Simulation summary

r2SCAN+rVV10 predicts that a Si atom (bonded to 2 H, and to O and Hf of the surface) of intact adsorbed SiH2 on hydroxylated ($\bar{1}$11) surface of monoclinic HfO$_2$ with 2.3 terminal and 2.3 bridging OH groups per nm² (adsorption density 0.76 nm⁻²) has a shortest bond length Si-H of 1.50 Å, a longest bond length Si-H of 1.51 Å, a bond length Si-O (to the surface) of 1.81 Å, a bond length Si-Hf (to the surface) of 2.79 Å and a height above the adsorbate-free surface's top heavy atom of 0.8 Å.
RPBE//rev-vdW-DF2 predicts that the SiH$_2$CH$_3$/CoSi(100) adsorption system (Co/Si-terminated, 3.4 CO/nm² preadsorbed) (surface cell area 1.17 nm²) (remark: the same calculation in rev-vdW-DF2 missed its lab check on clean surfaces) has a formation energy (against CH4(g), SiH4(g) and H2(g)) of -0.30 eV and a change in adsorption energy from the clean surface (positive if weaker) of -0.05 eV.
HSE gives B on Ga's site next to Ca on Ga's site in wurtzite GaN (P63mc) (net spin 2 μB at charge +1 and 1 μB at charge 0) (remark: the same atoms are lower as another defect; from an extrapolated curve; such values missed their lab check) a relaxation energy (charge +1, from the geometry of charge 0) of 0.51 eV and a Huang Rhys factor (charge +1, from the geometry of charge 0) of 14.
LAK on r2SCAN geometries predicts that an O atom (bonded to 3 Zn at 1.83 to 1.91 Å) in amorphous oxide with a metal composition of In:Ga:Zn = 1:1:2 (no defects, quench #7) (remark: such values missed their lab check; a learned potential made the glass) has a quadrupole coupling C_Q of ¹⁷O of 3.79 MHz.